Computed values

| formula | space group | case | theory | remark | result |
|---|---|---|---|---|---|
| CdMnTe2 | Cm | +3% uniaxial strain along [100], other dimensions held | DFT-PBE | doubtful | hole mass (harmonic mean over directions) 0.303 m_e |
| InGaSSe | - | two-dimensional structure, in-plane ε_xx = ε_yy = -0.5% | DFT-PBEsol | - | hole mass (harmonic mean over directions) 3.008 m_e; energy relative to the unstrained cell 0.586 meV/atom; mean in-plane stress, positive in tension -0.443 N/m |
| Li2SrNb2O7 | Cmcm | uniaxial strain ε = -1% along [010] | DFT-PBEsol | doubtful | hole mass (harmonic mean over directions) 2.574 m_e |
| SnGeS4 | P2/m | - | DFT (LDA) | doubtful | hole mass (harmonic mean over directions) 0.688 m_e |
| B3ScAl2N6 | P31m | - | RPBE | doubtful | hole mass (harmonic mean over directions) 2.319 m_e |
| MgZnSi2N4 | Pc | - | TPSS | - | hole mass (harmonic mean over directions) 1.138 m_e |
| Y3Sc2InN6 | Cm | - | DFT-PBEsol | - | hole mass (harmonic mean over directions) 0.617 m_e |
| HfZr3S8 | P-4m2 | - | PW91 | - | hole mass (harmonic mean over directions) 0.392 m_e |